{"formula": "fergusonite TmNbO4", "xc": "DFT-r2SCAN", "remark": "4f moments left out", "net moment [μB per atom]": 0.00}
{"formula": "tetragonal MgIrIn (112) surface", "sg": "P42/mmc, tetragonal", "xc": "DFT-r2SCAN", "work function [eV]": 4.19}
{"formula": "Lu3GaSe2", "sg": "I4/mmm", "xc": "DFT-r2SCAN", "energy of formation [eV per atom]": -1.45}
{"formula": "ZnCoS2", "sg": "P-4m2", "xc": "r2SCAN+rVV10", "net moment [μB per atom]": 0.00}